We ran DFT-r2SCAN on Mg3Zr2 (space group R-3m) (remark: without LO-TO splitting) and found that its highest optical phonon frequency at Γ is 253 cm^-1.
When LiRuF6 (space group P312) is calculated with DFT-HSE06 (remark: without LO-TO splitting), the highest optical phonon frequency at Γ is 675 cm^-1.
When SrAg2PbS4 (space group I-42m) is calculated with PET-OMat-S (machine-learned potential) (remark: without LO-TO splitting), the highest optical phonon frequency at Γ is 286 cm^-1.
We ran DFT-r2SCAN on Ca2Au3Ga (space group Pmm2) (remark: without LO-TO splitting) and found that its highest optical phonon frequency at Γ is 206 cm^-1.